Simulation summary

Formula, Space group, System, Functional, Remark, Result
Mn2Fe2Rh5Hg3, No. 123, -, r2SCAN, the magnetic order is undecided, net spin moment 0.0 μB/atom
Li3Ni2Zn8, No. 217, "(310) facet, non-spin-polarized", r2SCAN, -, surface energy γ 1.2 J/m^2
Ca8Ga12O25(O2), No. 160, -, r2SCAN, -, self-trapping energy E_ST of a hole 1.53 eV; depth of the hole polaron level 3.06 eV; depth of the self-trapped hole level on O 3.06 eV
WB2O6, No. 13, -, r2SCAN, -, surface energy weighted by Wulff facet area fractions 0.46 J/m^2; area fraction of the dominant facet family in the Wulff shape 54 %; equilibrium crystal shape (ECS) flatness 2.2; Wulff shape elongation 1.41; Wadell sphericity of the Wulff polyhedron 0.74; formation energy at a particle size of 5 nm -2.347 eV/atom